DFT results

According to LDA, the point defect Ca$_\text{Ba}$ (10-fold site) in tribarium silicate (Ba$_3$SiO$_5$) [I4/mcm] (1 of 12 replaced) has a calculated widest band gap in the vicinity of the Fermi level of 3.691 eV and a calculated energy of the lowest unoccupied state relative to the highest occupied state of 3.691 eV.
At the HSE06 level, F substituting for O (site 2 of 2) in In2CrAlO6 [R3] (16.7% F) shows a calculated widest band gap in the vicinity of the Fermi level of 1.295 eV, a calculated energy of the lowest unoccupied state relative to the highest occupied state of 1.141 eV, a total spin magnetic moment of the cell of 4 μ_B and a maximum atom-resolved spin moment of 3.271 μ_B.
According to HSE06, the point defect Lu$_\text{Sc}$ (site 2 of 2) in InSc$_4$Y$_2$N$_7$ [R$\bar{3}$m] (1 of 12 replaced) has a calculated widest band gap in the vicinity of the Fermi level of 1.298 eV and a calculated energy of the lowest unoccupied state relative to the highest occupied state of 1.298 eV.
According to r²SCAN, the neutral point defect Te$_\text{S}$ (site 2 of 2) in ordered ZnS$_{0.75}$Te$_{0.25}$ [P$\bar{4}$m2] (simulation box of 32 atoms) has a calculated widest band gap in the vicinity of the Fermi level of 1.656 eV and a calculated energy of the lowest unoccupied state relative to the highest occupied state of 1.656 eV.
At the HSE06 level, the point defect Pb$_\text{Na}$ in Ag$_2$ThNa$_2$Se$_4$ [C2/m] (1 of 8 replaced) shows a calculated widest band gap in the vicinity of the Fermi level of 1.784 eV and a calculated energy of the lowest unoccupied state relative to the highest occupied state of 0.000 eV.
At the TASK level, the point defect Mg$_\text{Hg}$ in cinnabar-type mercury(II) telluride (1 of 12 replaced) shows a calculated widest band gap in the vicinity of the Fermi level of 1.278 eV and a calculated energy of the lowest unoccupied state relative to the highest occupied state of 1.278 eV. As measured, undoped HgTe (zincblende, F-43m) has a band gap of 0.0 eV (298 K, zero-gap, direct).
At the r2SCAN0 level, Ga substituting for Al (site 2 of 2) in BaAl4O7 [Pmn21] (12.5% Ga) shows a calculated widest band gap in the vicinity of the Fermi level of 6.899 eV and a calculated energy of the lowest unoccupied state relative to the highest occupied state of 6.899 eV.
According to PBEsol+U, ordered Cd$_{0.5}$Zn$_{0.5}$S [I$\bar{4}$m2] has a calculated widest band gap in the vicinity of the Fermi level of 1.413 eV and a calculated energy of the lowest unoccupied state relative to the highest occupied state of 1.413 eV.
At the evGW0@r2SCAN level, the point defect I$_\text{Cl}$ in aurous chloride (AuCl) [I4$_1$/amd] (6.25% I-doped) shows a calculated widest band gap in the vicinity of the Fermi level of 3.727 eV and a calculated energy of the lowest unoccupied state relative to the highest occupied state of 3.727 eV.
According to DD-RSH-CAM, Cu substituting for Zn in ZnSiO3 [Ibam] (1 in 8) (remark: doubtful) has a calculated widest band gap in the vicinity of the Fermi level of 8.621 eV.
At the HSE06 level, Hf substituting for Ga in α-Ga2O3 [R-3c] (1 in 16) shows a calculated widest band gap in the vicinity of the Fermi level of 4.247 eV and a calculated energy of the lowest unoccupied state relative to the highest occupied state of 0.000 eV. Measurements on undoped Ga2O3 (α, corundum, R-3c) find a band gap of 5.1 eV.
According to WC, Sc substituting for Ca (8-fold site) in Ca3C3Cl2 [Cmcm] (1 in 12) has a calculated widest band gap in the vicinity of the Fermi level of 0.552 eV and a calculated energy of the lowest unoccupied state relative to the highest occupied state of 0.110 eV.
According to HSE06, Ca$_2$BaP$_2$ [P$\bar{3}$m1] has a calculated widest band gap in the vicinity of the Fermi level of 2.227 eV and a calculated energy of the lowest unoccupied state relative to the highest occupied state of 2.227 eV.
According to HISS, the neutral point defect Va$_\text{Cd}$ (site 3 of 3) in Zn$_2$Cd$_3$MgO$_6$ [Pm] (simulation box of 24 atoms) (remark: doubtful) has a calculated widest band gap in the vicinity of the Fermi level of 1.646 eV.
At the HSE06 level, Ga6AlPAs6 [R3m] shows a calculated widest band gap in the vicinity of the Fermi level of 1.622 eV and a calculated energy of the lowest unoccupied state relative to the highest occupied state of 1.622 eV.
At the SCAN0 level, Sb substituting for As in SrZrAs2O8 [C2/m] (1 in 6) shows a calculated widest band gap in the vicinity of the Fermi level of 6.347 eV and a calculated energy of the lowest unoccupied state relative to the highest occupied state of 6.347 eV.
At the LDA level, InGa7P8 [Amm2] shows a calculated widest band gap in the vicinity of the Fermi level of 1.190 eV and a calculated energy of the lowest unoccupied state relative to the highest occupied state of 1.190 eV.
According to r²SCAN, Ca2SnGeTe4 [P2/m] has a calculated widest band gap in the vicinity of the Fermi level of 1.346 eV and a calculated energy of the lowest unoccupied state relative to the highest occupied state of 1.346 eV.
According to r²SCAN, InGa2AlP4 [Amm2] has a calculated widest band gap in the vicinity of the Fermi level of 1.668 eV and a calculated energy of the lowest unoccupied state relative to the highest occupied state of 1.668 eV.
At the MN15 level, Lu substituting for Zr in AgFeZr2F11 [C2/m] (1 in 4) (remark: doubtful) shows a calculated widest band gap in the vicinity of the Fermi level of 2.337 eV.
According to DD-RSH-CAM, wurtz-stannite CdCu$_2$SiSe$_4$ has a calculated widest band gap in the vicinity of the Fermi level of 2.060 eV and a calculated energy of the lowest unoccupied state relative to the highest occupied state of 2.060 eV.
According to r2SCAN+D4, the point defect Si$_\text{Al}$ (next to 3 As and 1 P) in Al$_6$PAs$_5$ [C222] (1 of 12 replaced) has a calculated widest band gap in the vicinity of the Fermi level of 1.543 eV and a calculated energy of the lowest unoccupied state relative to the highest occupied state of 0.000 eV.
According to r²SCAN, the point defect Ag$_\text{Cd}$ in CdPb$_3$SSe$_3$ [P1] (1 of 4 replaced) has a calculated widest band gap in the vicinity of the Fermi level of 1.055 eV and a calculated energy of the lowest unoccupied state relative to the highest occupied state of 0.000 eV.
According to HSE06, a neutral Ni interstitial in NiCdF6 [R-3] (32-atom cell) (remark: doubtful) has a calculated widest band gap in the vicinity of the Fermi level of 0.940 eV.